Simulation summary

compound, space group, system, theory, minimum plasma energy over polarizations [eV], ratio of the second-largest to the largest principal plasma energy, optical reflectivity at a wavelength of 250 nm [%], plasmonic FOM (−Re ε/Im ε) at 250 nm, CIE L*, CIELAB a*
GeLiMg, Pmmn, "wavelength: 250, thickness: 10", DFT (PBEsol), 1.34, 0.47, 68, 1.27, 80, -2